Calculated properties

Task: estimate the rev-vdW-DF2 result for adsorbed BH3 on Rh(211) with preadsorbed B at 10.3 atoms/nm² (periodic surface cell of 1.07 square nanometres) (remark: this method missed its lab check on clean surfaces).
Answer: E_ads (negative if bound) -2.63 eV and coverage-induced change in adsorption energy from the clean surface (positive if weaker) 0.11 eV

Task: estimate the r2SCAN+rVV10//rev-vdW-DF2 result for IrCp(CO)2 adsorbed on Ir(111) precovered with 5.0 O per nm² (periodic surface cell of 1.61 square nanometres) (remark: the same calculation in rev-vdW-DF2 missed its lab check on clean surfaces; an adsorbate's ring lies on the surface, and has nearly left its metal).
Answer: E_ads (negative if bound) -3.48 eV and coverage-induced change in adsorption energy from the clean surface (positive if weaker) 0.60 eV